First-principles data

When NbVW (P-3m1) is calculated with AM05 (remark: doubtful: it includes the strain energy of another functional's geometry), the E_mix (ref. V2W and Nb2W, both P-3m1) is 29.30 meV atom⁻¹.